Simulation summary

Q: What does ωB97X-D3(BJ) give for gaseous SbI3⁻ (doublet, anion of: antimony triiodide)?
A: The shortest Sb-I distance (center to ligand) is 2.690 Å, the longest Sb-I distance (center to ligand) is 2.920 Å, the smallest I-Sb-I angle is 92 degrees and the largest I-Sb-I angle is 171 degrees.